First-principles data

Al3 B3 N5 P1 (space group P-6m2) was studied in rev-vdW-DF2, where its energy of formation equals -0.41 eV per atom. Ba1 O2 Pt1 (space group R-3m) was studied in MACE-MPA-0 (machine-learned potential) (remark: doubtful: it relaxed to a cell whose proportions differ from the given one's by over 8%), where its energy of formation equals -1.59 eV per atom. L10 CoPt (NSP calculation) was studied in GGA-PBEsol (remark: doubtful), where its energy relative to the ferromagnetic start equals 272.4 meV per Co atom. Within GGA-PBE, Au1 Mn2 O4 Ti1 (space group Pmmm) is found to have a density of states within about 0.2 eV of the Fermi level of 0.206 states/eV per atom, a spin polarisation near the Fermi level of -67.36 % and a largest spin moment on one atom of 4.177 μB. Within r²SCAN, F1 Na1 Nb4 O5 (space group P4/mmm) (under biaxial strain of -2% in the (001) plane) is found to have a volume of 12.5 Å³ per atom. Co3 Pd1 Si8 (space group Cmmm) was studied in GFN1-xTB (tight binding) (remark: without LO-TO splitting), where its top optical phonon equals 397 cm⁻¹. Within GGA-PBE, C2 Pt1 Si2 Sn1 (space group Imm2) (uniaxially strained by +2% along [100]) is found to have a longest distance from Pt to its first shell of neighbours of 2.390 Å and a mean transverse strain of -0.319 %. Within SevenNet-l3i5 (machine-learned potential), Ag4 Cu2 Ga1 Si1 (space group R-3m) is found to have a lowest optical phonon at the zone centre (negative if imaginary) of 27.31 cm⁻¹.